{"compound": "Cs₅AuAs₂", "space_group": "R3̄m, rhombohedral", "method": "DFT-PBEsol", "remark": "doubtful", "average high-frequency dielectric constant": 7.931, "long-wavelength refractive index n∞ averaged over polarisation directions": 2.816}
{"compound": "InYAl₂N₄", "space_group": "P3m1, trigonal", "system": "biaxial ε∥ = -1.5%, (0001) plane", "method": "DFT-PBEsol", "remark": "doubtful", "average high-frequency dielectric constant": 6.378, "long-wavelength refractive index n∞ averaged over polarisation directions": 2.526}